Calculated properties

Within r2SCAN, intermetallic Au₄Cd₃Zn (space group No. 229) is found to have a bulk modulus of 112 GPa.
Within r2SCAN, Mn₁₃Co₁₀B₆ (manganese cobalt boride) (space group No. 225) is found to have a bulk modulus of 145 GPa.
Within r2SCAN, Ir₂Pd₄Ge (iridium palladium germanide) (space group No. 123) is found to have a bulk modulus of 206 GPa.
Within r2SCAN+rVV10, intermetallic In₂SnBi₂ (space group No. 12) is found to have a bulk modulus of 46 GPa.
Within r2SCAN+rVV10, Heusler Cu₂ZrIn is found to have a bulk modulus of 135 GPa.
Within r2SCAN+rVV10, Ag₂Sn₂Te₃ (silver tin telluride) (space group No. 14) is found to have a bulk modulus of 35 GPa.
Gd₆Si₃B (space group No. 38) was studied in r2SCAN, where its bulk modulus equals 71 GPa.
Within r2SCAN+U, La₅Mo₄O₁₆ (lanthanum molybdenum oxide) (space group No. 1) is found to have a bulk modulus of 139 GPa.
Within r2SCAN, CaNd₆Sc₇Te₁₄ (calcium neodymium scandium telluride) (space group No. 148) is found to have a bulk modulus of 59 GPa.
Within r2SCAN+rVV10, CdPo (space group No. 216) is found to have a bulk modulus of 37 GPa.
Within r2SCAN+rVV10, Ca₄SnO₅ (calcium tin oxide) (space group No. 79) is found to have a bulk modulus of 105 GPa.
CuRhTe₂ (copper rhodium telluride) (space group No. 164) was studied in r2SCAN, where its bulk modulus equals 99 GPa.